Calculated properties

ZnZrF6 [R-3] by r2SCAN meta-GGA -> volume 16 Å³ per atom
akimotoite (MgSiO₃) [R3̄] by PBEsol+D3(BJ) -> computed smallest direct gap 6.249 eV; vs experiment: MgSiO3 (enstatite, Pbca): band gap 8.8 eV (300 K, normal-incidence specular reflectance)
Pt₅Au [P4/mmm], (001) plane strained biaxially by +2.4% by BEEF-vdW -> volume 17 Å³ per atom
SrCaLa2Au [P4/mmm], on the lattice of SrCaLa2Rh by GGA-PBEsol -> density of states within about 0.2 eV of the Fermi level 1.391 states/eV per atom, Drude plasma energy (mean over directions) 3.011 eV, Drude plasma energy (in the basal plane) 2.972 eV, Drude plasma energy (along c) 3.087 eV, resistivity times mean free path, ρλ (mean over directions) 17.75 10⁻¹⁶ Ω m², resistivity times mean free path, ρλ (in the basal plane) 18.84 10⁻¹⁶ Ω m²
AgNiSn [P4₂/mmc] by GGA-PBEsol -> formation energy -0.1 eV per atom
ordered In₀.₄Al₀.₆P [I4̄m2], at 2 gigapascals by r2SCAN meta-GGA -> volume 22 Å³ per atom
Ta4Mo3Pt [Pmmm] by r2SCAN+D3(BJ)-ATM -> formation energy -0.3 eV per atom
Ta4BN [I-4m2] by r2SCAN meta-GGA -> computed band gap 0.0 eV